Calculated properties

At the r²SCAN level, In on Ge's site next to interstitial H in diamond-cubic Ge (Fd-3m) (at the measured lattice, charge 0) shows a Bader effective charge of an individual Ge atom at a distance of 2.4 Å from the defect center of 0.22 e, a Bader effective charge of an individual Ge atom at a distance of 2.7 Å from the defect center of -0.13 e, an average Bader charge of 2 Ge atoms 2.9 Å from the defect center of -0.14 e, an average Bader charge of 2 Ge atoms 3.7 Å from the defect center of 0.00 e, a Bader effective charge of an individual Ge atom at a distance of 3.8 Å from the defect center of 0.00 e and an average Bader charge of 2 Ge atoms 3.9 Å from the defect center of 0.01 e.